At the TASK level, an O vacancy next to 2 substitutional N on 2 neighboring O sites, near the interface of amorphous HfO2 on amorphous In2O3 (0.6 Å into the amorphous In2O3 from interface 1) (remark: one site in one model; the glass itself may hold the carrier; the defect moves or rebonds away from this site; includes a wider rearrangement of the stack; an unsure charge correction; the same calculation in HSE06 missed its lab check) shows an Et − Ev (+3/+2), a-In2O3 of 1.77 eV.